Computed values

* W3NbMo2Ru3Ni3 [P-1]: DFT-LDA (remark: doubtful: it includes the strain energy of another functional's geometry) excess enthalpy over a mechanical mixture of Pmmm WMoRuNi and Pmmm WNbRuNi -3.594 meV/atom